DFT results

| crystal | space group | system | functional | remark | result |
|---|---|---|---|---|---|
| adsorbed niobium atom on the Al-terminated (110) facet of Al3Nb in the D0_22 phase | - | ideal cut, lowest-energy termination | RPBE | the same calculation in r2SCAN missed its lab check on pure metals' adatoms; its lowest form is Nb on Al's site plus Al adatom; uses lower magnetic states in which it wasn't relaxed | energy barrier to migration parallel to [-110] 1.02 eV; activation energy for diffusion along [-110] (formation + migration), stoichiometric crystal at 300 °C 2.96 eV; E_TS − E(lowest metastable state) on the migration path along [-110] 0.57 eV; migration energy perpendicular to [-110] 1.43 eV; Arrhenius activation energy for diffusion (formation + migration) at right angles to [-110], stoichiometric material at 300 °C 3.37 eV; migration energy perpendicular to [-110] referenced to the lowest metastable state on the path 0.98 eV |
| diffusion of the Ni self-interstitial along the (011) twin boundary in MnP-type NiSi | - | - | RPBE | not checked against measurements | [100] migration barrier 1.17 eV; [01-1] migration barrier 1.14 eV |
| bixbyite In2O3 | Ia-3 | Cl migration by the interstitial mechanism, path: the lowest for long-range travel, charge -1 | DFT-r2SCAN | not checked against measurements | diffusion barrier 1.95 eV; ΔV_m (> 0 if the migration barrier rises under compression) -2.7 Å3; biaxial strain sensitivity of the activation energy for migration, (001) plane, tension positive, signed minimum over orientations -18 meV/%; highest slope of migration energy vs. tensile biaxial strain in the (001) plane among hop orientations 112 meV/%; lower limit over orientations of the slope of hopping barrier versus tensile strain, uniaxial loading along [110] -37 meV/%; highest change in migration barrier per unit tensile strain over all orientations, uniaxial stress along [110] 52 meV/% |
| Rh | No. 225 | vacancy-mediated Rh self-diffusion, self-diffusion | DFT-r2SCAN | not checked against measurements | migration barrier in all three dimensions 1.88 eV |